At the rev-vdW-DF2 level, PtSSe(S-Pt-Se)/ZrS$_2$ in AbC CbA stacking, PtSSe on top and its atoms listed from the bottom (sites lettered from the bottom, anions in capitals, strained to a common lattice) (remark: not checked against measurements; sensitive to the choice of valence shells) shows an E$_{tot}$ − E$_{tot}$(AbC AcB stacking) of 80.77 meV per unit cell and an interlayer spacing d (between the facing atomic planes) of 3.487 Å.

According to binary-encounter-Bethe (BEB) theory on G0W0 levels//ωB97X-D3(BJ), gaseous WCl2 (name: tungsten dichloride) (remark: not checked against measurements; a ground state's spin is unsure) has a total ionization cross section at an incident electron energy of 70 eV of 12.9 Å², a total ionization cross section at an incident electron energy of 100 eV of 12.3 Å², a total ionization cross section at an incident electron energy of 200 eV of 9.42 Å², a total ionization cross section at an incident electron energy of 500 eV of 5.40 Å² and a total ionization cross section at an incident electron energy of 1000 eV of 3.24 Å².

At the DD-PBE0 on HSE06 geometries level, the silicon–molybdenum complex ($\mathrm{Si_{In}}$–$\mathrm{Mo_{In}}$) in bixbyite In$_2$O$_3$ (No. 206) (charge +2, spin 1, on the In site with 6 O at a mean 2.19 Å and the In site with 6 O at a mean 2.19 Å, about C1 symmetry, nucleus: In with 6 O at 2.12 to 2.33 Å, 3.4 Å from the atom with the most spin) shows a NQCC of ¹¹⁵In of -114 MHz and a Voronoi spin population of the atom of 0.004 electrons.

At the TASK on r²SCAN geometries level, 4H-SiC (P63mc) doped with manganese to 3.0×10²¹ cm⁻³ (6.25% of the carbon sites) (periodic array of neutral dopants, site beside 4 Si (hexagonal), at the undoped r2SCAN lattice, site symmetry m, no spin-orbit coupling) (remark: not checked against measurements; another form is close in energy, and other methods may prefer it) shows a calculated mean energy of the second-lowest majority-spin in-gap impurity band relative to the VBM of 0.50 eV, a calculated lower edge of the second-lowest majority-spin in-gap impurity band relative to the valence band maximum of 0.35 eV, a calculated top edge of the second-lowest spin-majority impurity band in the band gap relative to the valence band maximum of 0.66 eV, a fractional occupancy of the second-lowest impurity band in the band gap, majority spin of 100 %, a second-lowest majority-spin in-gap impurity-band weight on Mn of 68 % and a fraction of the second-lowest majority-spin in-gap impurity band localized on the neighbors of Mn of 10 %.

At the RPBE//rev-vdW-DF2 level, the reaction Rh(cod)(Cp)* → Rh(Cp)* + cod* on Rh(211) precovered with 1.1 (Cp) per nm² (1.78 nm² cell, cod: 1,5-cyclooctadiene) (remark: an adsorbate's ring lies on the surface, and has nearly left its metal; DFT didn't follow the whole path; the reactant is unbound in this method, so this means little) shows a forward barrier E$_a$,fwd, referenced to the adsorbed reactant of 0.14 eV.

According to harmonic transition-state theory on optB88-vdW//rev-vdW-DF2, NH$_3$* dissociation to NH$_2$* and H* on Ir(211) with 1.6 preadsorbed methylcyclopentadienyl groups per nm² (1.82 nm² cell) (remark: the same calculation in rev-vdW-DF2 missed its lab check on clean surfaces' barriers; any barrier to entering the layer is left out) has a log10 of the probability of reaction per impinging gas molecule at 300 °C, provided the layer does not block it of -0.2.

At the PBEsol on HSE06 geometries level, Y on Hf's site next to interstitial H in HfSiO4 (I41/amd) (charge -1, spin 1/2, about C1 symmetry, nucleus: H with 2 Si at 1.87 to 1.97 Å, 4 O at 1.90 to 2.11 Å and 1 Y at 2.71 Å, part of the defect and with the most spin) (remark: this charge is never the stable one) shows an isotropic component of the ¹H hyperfine tensor of 1079 MHz, a ¹H dipolar hyperfine coupling T (A∥ = a$_{iso}$ + 2T) of -4.32 MHz and a Voronoi spin population of the atom of 0.540 electrons.

At the HSE06 hybrid DFT level, interstitial vanadium paired with gold at a substitutional site in c-Si (charge +1, spin 1/2, about C2v symmetry, nucleus: Si with 4 Si at 2.34 to 2.36 Å, 4.81 Å from the atom with the most spin, mean of 2 alike) (remark: the ground state is unsure; may be spin-contaminated) shows a Voronoi spin population of the atom of 0.015 electrons, a s-projected spin magnetization within the atom's PAW sphere of 0.003 electrons, a PAW-sphere p spin population of the atom of 0.004 electrons and an integrated d spin density inside the atomic PAW sphere of 0.001 electrons.